α-cristobalite SiO2(101) surface with 4.9 single silanol groups per nm², band of the symmetric C-H stretch of CH3 bonded to N (one mode per cell) at the reacting site after the step O-HfCl3* + MeNH2 → O-HfCl2(NHMe)* + HCl (earlier: HfCl4 binds at O-H and loses Cl as HCl), supercell cross-section 1.6 nm² by r²SCAN+rVV10 (remark: not checked against measurements; the product may have lower forms) -> infrared intensity (per cell, field normal to the surface) 6.7 km/mol
hydroxylated monoclinic HfO2(-111), with 2.3 terminal OH and 2.3 bridging OH per nm², then modified (OH replaced by F: 3.1 per nm²), recoil ejection of F from the surface, kick along the outward normal to the F atom, which has 2 F-Hf bonds to the surface and lies 0.81 Å below the highest atom, 1.31 nm² cell at 0 K by r²SCAN molecular dynamics (remark: not checked against measurements; it probably comes clear as an ion, and the cost of making it neutral is counted) -> outward kinetic energy left to the F once it has escaped (estimated after a recoil of 7.957 eV) 0.16 eV
gas-phase dissociative ionization e⁻ + SbCl2(NMe2) → SbCl2 + NMe2⁺ (rearranged) + 2 e⁻ by r²SCAN-D4//ωB97X-D3(BJ) (remark: not checked against measurements) -> thermochemical threshold energy at 0 K 8.17 eV
monoclinic tungsten trioxide [P21/c], Ru_i center by r²SCAN with HSE06 band edges (remark: a lower state may be missing; less sure for a partly filled d or f shell; a charge may not be stable; the host's gap is unsure) -> transition level above valence band (+4/+3) 2.17 eV, transition level below conduction band (+4/+3) 0.93 eV, transition level above valence band (+3/+2) 2.38 eV, transition level below conduction band (+3/+2) 0.72 eV
hydrogenated amorphous silicon carbide (SiC:H) with 42% H (modelled as Si40C44H60), reaction Si-H + H2S → Si-SH + H2 of one molecule with one Si-H bond, at one 1.49 Å bond picked as typical, with the attacked Si bonded to 2 H and 2 C, and the leaving H to 1 Si by transition-state theory on r²SCAN+rVV10 (remark: not checked against measurements; the glass is a bond-switching model; may be several orders of magnitude too high; no tunnelling or back reaction) -> log10 of the rate constant in s⁻¹ (once the molecule is beside the bond, 25 °C) -21.4, log10 of the rate per bond in s⁻¹ (in equilibrium with the gas at 1 bar, 25 °C) -35.6
surface step (CH3)2NNH2* + O* → CH3N(CH2)NH2* + OH* on an Mo(110) slab carrying 10.7 preadsorbed O atoms per nm², cell cross-section 1.12 nm^2 by optB88-vdW//rev-vdW-DF2 (remark: the same calculation in rev-vdW-DF2 missed its lab check on clean surfaces' barriers; the layer rearranges into a higher form than its reference, and a lower one may exist; the layer has a lower arrangement that the search missed) -> activation barrier from the separately adsorbed reactants 2.09 eV
sapphire (alumina), W_Al center, N↑ − N↓ equivalent to 1 μB at q = +2 and 2 μB at q = +1 by DFT-r2SCAN (remark: a lower state was found) -> mass-weighted displacement ΔQ between the charge states (+2/+1) 1.16 amu^½ Å, largest displacement of an atom between the charge states (+2/+1) 0.13 Å
solution-phase equilibrium [Y(C6H6O7)(H2O)5]⁺ ⇄ [Y(C6H5O7)(H2O)5] + H⁺ (solvent: water), ligand, in any protonation state: citrate by ωB97M-V/SMD//B3LYP-D4 with 12 explicit outer waters (remark: this method missed its lab check; the method's mean absolute error on like measurements is 1.6 log units) -> pKa at 25 °C 5.6, standard Gibbs energy of reaction at 25 °C 32.2 kJ/mol
4H-silicon carbide, Rh_C center, 4H phase, Rh displaced from the quasi-cubic C site on relaxation, -1 charge state, 1×10²⁰ defects per cm³, without phonon-electron scattering, isotropic average by r²SCAN + T-matrix and Boltzmann transport (remark: this method missed its lab check on dopants that give free carriers; the defect's scattering is probably a little low) -> lattice thermal conductivity at 300 K (with only the defect's force-constant change) 244 W/(m K)
2H-aluminum nitride, Al_N center, N↑ − N↓ equivalent to 0 μB at q = +4 and 1 μB at q = +3 by r²SCAN + one-dimensional multiphonon theory with HSE06 coupling (remark: the same atoms are lower as another defect; one charge is never the lowest (negative U); an unsure charge correction; one vibration describes it poorly; from an extrapolated curve; other routes probably dominate; depends on where the coupling is taken; such values missed their lab check badly, and real capture can be far faster) -> direct multiphonon capture cross-section at 300 K (electron capture at charge +4) 5.2e-23 cm²
amorphous In-Ga-Zn oxide (In:Ga:Zn = 3:1:1), O atom (bonded to 2 In, 1 Ga and 1 Zn; 2.62 Å from the defect) at an O vacancy holding two H (charge +2; as one H on metal and a hydroxyl; the missing O was bonded to 1 In and 2 Ga; nearest metals Ga at 1.9 Å, Ga at 2.2 Å, In at 2.8 Å, In at 3.4 Å and In at 3.5 Å) by LAK on r²SCAN geometries (remark: such values missed their lab check; a learned potential made the glass) -> quadrupole coupling C_Q of ¹⁷O -2.56 MHz
saddle point for the gas-phase ReCl5 + HI → ReCl4I + HCl protonolysis reaction, triplet PES by ωB97X-V -> Re-Cl distance (breaking bond) 2.47 Å, Re-Cl Mayer bond order (breaking bond) 0.65, H-I distance (breaking bond) 1.83 Å, H-I Mayer bond order (breaking bond) 0.56, Re-I distance (forming bond) 2.94 Å, Re-I Mayer bond order (forming bond) 0.60
O diffusion along the coincidence interface of Cu(111) with two sheets of graphene, graphene strained by -1.5% and -1.5% to fit a 12:13 surface-cell match at 16.1° rotation by rev-vdW-DF2 (remark: the same calculation in r2SCAN missed its lab check; an idealized interface) -> activation energy including any defect formation (along [-101]) 0.39 eV, activation energy including any defect formation (along [1-21]) 0.39 eV, activation energy in the easiest direction minus the bulk's -0.12 eV, activation energy in the easiest direction minus the bulk's, plus the segregation energy -1.71 eV
the reaction Ru(acac)3* → Ru(CH3C(O)CHC(CH2)O)(acac)2* + H* on Ru(10-15) precovered with 4.1 CH3 per nm², 1.69 nm² cell, acac: acetylacetonate by harmonic transition-state theory on rev-vdW-DF2 (remark: this method missed its lab check on clean surfaces' barriers; may be too fast, as any rise to the separated fragments isn't counted) -> log10 of the forward rate constant in s⁻¹ (200 °C) 4.8, log10 of the forward rate constant in s⁻¹ (300 °C) 6.1, log10 of the forward rate constant in s⁻¹ (400 °C) 7.0
Ti(CH3)Cl3* → Ti(CH2)Cl3* + H* on Si-terminated C54-TiSi2(111) with 5.9 I/nm² preadsorbed, cell cross-section 1.36 nm^2 by harmonic transition-state theory on rev-vdW-DF2 (remark: this method missed its lab check on clean surfaces' barriers; the layer has a lower arrangement that the search missed; the surface itself rearranges; may be too fast, as any rise to the separated fragments isn't counted) -> log10 of the reaction probability per collision from the gas (300 °C, if the layer doesn't block it) -15.5
Ge(100) (2×1) dimer surface, one OH and one H per dimer, OH on the same-side atom of successive dimers, reaction O-H* + TiCl4 → O-TiCl3* + HCl (first ligand exchange), periodic surface cell, 1.28 nm² by HSE06-D3(BJ)//r²SCAN+rVV10 with a CCSD(T) cluster correction (remark: r2SCAN+rVV10 missed its lab check on barriers) -> activation barrier (from the adsorbed state) 0.81 eV, transition-state energy (relative to the separated reactants) -0.50 eV, reverse barrier (from the adsorbed products) 0.54 eV, overall barrier (largest rise from any state to a later one, desorption included) 0.81 eV
B1 magnesium oxide, (F_O + V_Mg) complex, charge +1, spin 1, about Cs symmetry, nucleus: F with 5 Mg at 2.08 to 2.20 Å, part of the defect, 4.32 Å from the atom with the most spin by DFT-HSE06 (remark: HSE06, which gave the structure, may spread the hole too far; in a test radical the isotropic part was over 25% off the all-electron value) -> isotropic ¹⁹F hyperfine coupling a -3.97 MHz, axial ¹⁹F hyperfine coupling b (A∥ = a + 2b) 1.74 MHz